Computed values

Formula; Space group; Case; Method; Remark; Result
(001) Ti2Pd2Pt surface; Cmcm, No. 63; -; DFT-r2SCAN; -; work function 4.31 eV
Ba3Ge4; Immm, No. 71; -; r2SCAN+rVV10; -; net spin moment 0.00 μB per atom
LiScNiSn; F-43m, No. 216; -; DFT-HSE06; -; "calculated smallest direct gap 1.13 eV; calculated band gap with SOC 0.61 eV"
LaDyO2Cl2; Pmma, No. 51; -; r2SCAN+rVV10; 4f levels left out; calculated smallest direct gap 4.83 eV
Mg4N2S; Fd-3m, No. 227; -; an optimally tuned hybrid; -; calculated band-gap energy 3.92 eV
SrCa(CO3)2; R-3; (10-11) surface; DFT-r2SCAN; -; E_surf 0.61 J m-2
Nb3Ag; C2/m, No. 12; -; DFT-r2SCAN; -; "density 9.01 g/cm3; signed distance to the hull of all other phases (positive above) 25 meV atom⁻¹; cohesive energy Ec 5.52 eV/atom; N(EF) 1.04 per eV per atom"
(10-16) Ni2TaSi surface; P6_3/mmc, No. 194; spin-unpolarized; DFT-PBEsol; -; work function 4.40 eV
Nb15TcC16; I4mm, No. 107; -; DFT-r2SCAN; -; "rigidity modulus 172 GPa; elastic modulus (E) 430 GPa"
(100) BeSiAs2 surface; P-4m2, No. 115; -; DFT-r2SCAN; may be polar; E_surf 1.14 J m-2
Cs4TeO5; I4, No. 79; -; r2SCAN+rVV10; -; signed distance to the hull of all other phases (positive above) -61 meV atom⁻¹
Mo2OsB2; P4/mbm, No. 127; -; DFT-r2SCAN; -; net spin moment 0.00 μB per atom
Ti2Nb4N3Cl5F; Cm, No. 8; -; r2SCAN+D4; -; compression modulus 39 GPa
La2Ni3Ge5; Ibam; -; DFT-r2SCAN; -; net spin moment 0.00 μB per atom
Yb2Si5N8; Cc, No. 9; neutral N vacancy defect (v_N), N-rich growth conditions; DFT-r2SCAN; -; formation energy E_f 3.71 eV
ZrGeSi; Fdd2, No. 43; -; DFT-r2SCAN; -; volume per atom 17.3 Å3/atom
CuZr2N3; P6_3/mmc, No. 194; -; DFT-r2SCAN; -; heat of formation -1.37 eV/atom
K3TaO4; Pmn2_1, No. 31; -; DFT-HSE06; -; calculated smallest direct gap 5.17 eV
CsPtGa2; R-3m, No. 166; -; r2SCAN+rVV10; -; net spin moment 0.00 μB per atom
CaPbO2; C2/c, No. 15; -; DFT-r2SCAN; -; net spin moment 0.00 μB per atom
TlLuO2; R-3m, No. 166; -; DFT-r2SCAN; -; "rigidity modulus 44 GPa; elastic modulus (E) 116 GPa"
ScHf4Te4; I4/m; -; DFT-PBEsol; -; volume per atom 23.6 Å3/atom
KCa6O6(O2); P-1, No. 2; -; DFT-r2SCAN; the magnetic order is undecided; "maximum local moment m_max 0.32 Bohr magnetons; spontaneous magnetization 0.05 T; energy advantage of parallel spin alignment over the best alternative arrangement 0.0 meV per magnetic atom"
SiAs2O5; Cmc2_1, No. 36; -; HSEsol; -; net spin moment 0.00 μB per atom
(101) Cr2RhO6 surface; P4_2/mnm, No. 136; -; DFT-r2SCAN; -; E_surf 1.16 J m-2
Ti2O; P4_2/mnm, No. 136; face: (0 0 1); a learned potential, on slabs that it relaxed and DFT didn't; -; "weighted surface energy ⟨γ⟩ from the Wulff construction (slabs optimised with an ML potential, not with DFT) 2.15 J m-2; surface area share of the dominant form in the equilibrium morphology (slabs relaxed by ML potential, not DFT) 51 %; flatness of the Wulff construction from slabs optimized with a machine-learned interatomic potential and not with DFT 1.07; elongation of the Wulff construction from slabs optimized with a machine learning interatomic potential but not with DFT 1; sphericity Ψ of the Wulff construction from slabs optimized with a machine-learned interatomic potential and not with DFT 0.95; proportion of the equilibrium habit covered by {001} faces, based on MLP-relaxed slabs without DFT re-relaxation 1 %"
(01-13) Ca2CuAl2Si3 surface; P3m1, No. 156; -; DFT-PBEsol; -; E_surf 0.96 J m-2
NaWS3; P-1, No. 2; -; r2SCAN+rVV10; -; net spin moment 0.00 μB per atom
NbO(AsO4); P4/n; -; r2SCAN+D4; -; net spin moment 0.00 μB per atom
TlAg2Zn2(AsO4)3; C2/c, No. 15; -; DFT-r2SCAN; -; calculated band-gap energy 0.49 eV
BaNi2P4; P6222; (0001) surface, no spin; DFT-r2SCAN; -; work function 2.72 eV
Pb2InTe2I; Cmcm, No. 63; -; r2SCAN+rVV10; -; "rigidity modulus 12 GPa; elastic modulus (E) 31 GPa"